Computed values

When one F atom on free-standing graphene with a single C vacancy is calculated with rev-vdW-DF2 on r2SCAN+rVV10 geometries (remark: barely checked against measurements), the energy relative to an adatom on the pristine sheet (at its deepest site) is -3.02 eV. We ran HSE06+rVV10 on r2SCAN+rVV10 geometries on one antimony atom on an unsupported 1T-phase ZrS<sub>2</sub> monolayer with one sulfur vacancy on the upper side (remark: the same calculation in r2SCAN+rVV10 missed its lab check; may not be converged) and found that its energy relative to an adatom on the pristine sheet (at the transition state for passing through) is 1.01 eV.